When Ca2ZnAl3 (space group P63/mmc) is calculated with r2SCAN, the heat of formation is -0.33 eV per atom.
When Ca2Ir3Be (space group R-3m) is calculated with r2SCAN, the heat of formation is -0.46 eV per atom.
When ReF4 (space group Cmce) is calculated with r2SCAN, the heat of formation is -2.15 eV per atom.
We ran HSE06 on Y2Mg7S10 (space group C2/m) and found that its heat of formation is -1.76 eV per atom.
When SrSn2Cl6 (space group Amm2) is calculated with r2SCAN+rVV10, the heat of formation is -1.78 eV per atom.
We ran r2SCAN+rVV10 on tetragonal scheelite BiVO4 (space group I41/a) and found that its heat of formation is -2.17 eV per atom.
We ran r2SCAN+rVV10 on YAuSe2 (space group C2/m) and found that its heat of formation is -1.26 eV per atom.
We ran r2SCAN+U on Ni2ScRuO6 (space group R3) and found that its heat of formation is -1.88 eV per atom.
When Rh3Pt2Ge3 (space group Pbam) is calculated with r2SCAN, the heat of formation is -0.41 eV per atom.
We ran PBE on NaLaB8 (space group Cmmm) and found that its heat of formation is -0.29 eV per atom.
When CuAl2Si4O12 (space group C2) is calculated with r2SCAN, the heat of formation is -2.74 eV per atom.
When TaCoNi2 (space group Amm2) is calculated with r2SCAN, the heat of formation is -0.26 eV per atom.
When KPdI3 (space group P2/m) is calculated with r2SCAN, the heat of formation is -0.81 eV per atom.
We ran r2SCAN on Mn3Si2 (space group I4/mmm) and found that its heat of formation is -0.10 eV per atom.
We ran r2SCAN on CuFeO(PO4) (space group C2/c) and found that its heat of formation is -1.76 eV per atom.
We ran r2SCAN+rVV10 on KNa5Bi2 (space group R-3m) and found that its heat of formation is -0.51 eV per atom.
We ran r2SCAN+rVV10 on Cs2RbAlBr6 (space group I4/m) and found that its heat of formation is -1.74 eV per atom.
We ran r2SCAN on Hg2ZnWO6 (space group R-3) and found that its heat of formation is -1.34 eV per atom.
When spinel CoMn2O4 is calculated with r2SCAN, the heat of formation is -1.85 eV per atom.
When Sr2BC2N2(CN) (space group P-1) is calculated with r2SCAN, the heat of formation is -0.41 eV per atom.
We ran PBE on RuP4 (space group C2/c) and found that its heat of formation is -0.46 eV per atom.
When Li2BaSiO4 (space group I-42m) is calculated with r2SCAN, the heat of formation is -2.82 eV per atom.
When Cs3MnO3 (space group P-1) is calculated with r2SCAN, the heat of formation is -1.62 eV per atom.
When PbCdTi2O6 (space group P-3) is calculated with r2SCAN, the heat of formation is -2.53 eV per atom.
We ran r2SCAN on Fe7Rh (space group P4/mmm) and found that its heat of formation is -0.08 eV per atom.
We ran r2SCAN on Cu7S8 (space group R-3m) and found that its heat of formation is -0.25 eV per atom.
We ran r2SCAN+U on Be3MnO5 (space group P31m) and found that its heat of formation is -2.59 eV per atom.
When VS (space group P63/mmc) is calculated with r2SCAN+rVV10, the heat of formation is -1.34 eV per atom. Experimentally, VS (P63/mmc) has a formation enthalpy of -188 kJ/mol (B8, 298 K).
We ran r2SCAN on Na2Fe2SeS3 (space group P21) and found that its heat of formation is -0.88 eV per atom.
When Ba2Pt (space group P-3m1) is calculated with r2SCAN+rVV10, the heat of formation is -0.65 eV per atom.
When YWC2 (space group P63/mmc) is calculated with r2SCAN, the heat of formation is -0.25 eV per atom.
When Cu3PS4 (space group P-43m) is calculated with HSEsol, the heat of formation is -0.39 eV per atom.